Computed values

| Compound | Symmetry | Case | Method | Remark | Result |
|---|---|---|---|---|---|
| TiSi | Cmmm, No. 65 | +2% axial strain along [010] at fixed cross-section | PBE | - | mean nearest-neighbour (NN) spacing 2.635 angstrom; shortest Si–neighbor distance in the first coordination shell 2.635 angstrom; largest Si–ligand distance in the first coordination shell 2.873 angstrom |
| InGa₃N₄ | P6₃mc, No. 186 | [11̄00]–[0001] shear strain: +1.12% | r2SCAN | - | mean nearest-neighbour (NN) spacing 1.974 angstrom; shortest In–neighbor distance in the first coordination shell 2.122 angstrom; largest In–ligand distance in the first coordination shell 2.168 angstrom |
| AuSn₂Bi₂ | C222, No. 21 | at the lattice parameters of AuSn₂Sb₂ | r2SCAN | - | mean nearest-neighbour (NN) spacing 2.911 angstrom; ⟨dNN⟩ (Bi site, 4-fold coordination) 3.029 angstrom |
| Cu₄SbAs | P4mm, No. 99 | +2.25% biaxial strain in (001), no Poisson relaxation | PBE | - | mean nearest-neighbour (NN) spacing 2.576 angstrom; shortest Cu–neighbor distance in the first coordination shell 2.555 angstrom; largest Cu–ligand distance in the first coordination shell 2.845 angstrom |
| fluorite HfO₂ | - | - | PBEsol | doubtful | mean nearest-neighbour (NN) spacing 2.185 angstrom |
| ThBiSe | P4/nmm | on the lattice of ThSbSe | PBEsol | - | mean nearest-neighbour (NN) spacing 2.954 angstrom; ⟨dNN⟩ (Bi site, 8-fold coordination) 3.170 angstrom |
| TaNbO₅ | P2₁/m, No. 11 | [001]–[010] shear strain: +1.5% | PBEsol | - | mean nearest-neighbour (NN) spacing 1.887 angstrom; shortest O–neighbor distance in the first coordination shell 1.799 angstrom; largest O–ligand distance in the first coordination shell 2.193 angstrom |
| TaMoNbWN₄ | Pmm2, No. 25 | [100]–[010] shear strain: +1.5% | r2SCAN | - | mean nearest-neighbour (NN) spacing 2.185 angstrom; shortest Nb–neighbor distance in the first coordination shell 2.204 angstrom; largest Nb–ligand distance in the first coordination shell 2.240 angstrom |
| LaYTa2O8 | C2 | -2.4% biaxial strain in the (100) plane, other dimensions held | PBEsol | - | mean nearest-neighbour (NN) spacing 1.967 angstrom; shortest Ta–neighbor distance in the first coordination shell 1.861 angstrom; largest Ta–ligand distance in the first coordination shell 1.948 angstrom |
| SbAlO₃ | P4mm, No. 99 | at the lattice parameters of SbFeO₃ | rev-vdW-DF2 | - | mean nearest-neighbour (NN) spacing 1.941 angstrom; ⟨dNN⟩ (Al site, 5-fold coordination) 1.909 angstrom |
| BaAlPO₃F₂ | P6̄2c, No. 190 | at the lattice parameters of BaAlBO₃F₂ | PBEsol | - | mean nearest-neighbour (NN) spacing 1.856 angstrom; ⟨dNN⟩ (P site, 3-fold coordination) 1.674 angstrom |
| AgAuS | Fddd, No. 70 | +2.4% biaxial strain in (001), no Poisson relaxation | PBEsol | - | mean nearest-neighbour (NN) spacing 2.444 angstrom; shortest S–neighbor distance in the first coordination shell 2.322 angstrom; largest S–ligand distance in the first coordination shell 2.322 angstrom |
| ScAlBN₃ | P3m1, No. 156 | at the lattice parameters of GaAlBN₃ | r2SCAN | - | mean nearest-neighbour (NN) spacing 1.709 angstrom; ⟨dNN⟩ (Sc site, 4-fold coordination) 1.961 angstrom |
| OsSe₂ | Pnnm, No. 58 | at the lattice parameters of FeSe₂ | PBEsol | - | mean nearest-neighbour (NN) spacing 2.343 angstrom; ⟨dNN⟩ (Os site, 6-fold coordination) 2.357 angstrom |
| Pb₅STe₄ | I4/mmm, No. 139 | [001]–[100] shear strain: +2.25% | PBE | - | mean nearest-neighbour (NN) spacing 3.151 angstrom; shortest S–neighbor distance in the first coordination shell 2.980 angstrom; largest S–ligand distance in the first coordination shell 3.241 angstrom |
| Ga₅AlP₆ | P3m1, No. 156 | [0001]–[11̄00] shear strain: +4.5% | PBEsol | - | mean nearest-neighbour (NN) spacing 2.349 angstrom; shortest Al–neighbor distance in the first coordination shell 2.352 angstrom; largest Al–ligand distance in the first coordination shell 2.374 angstrom |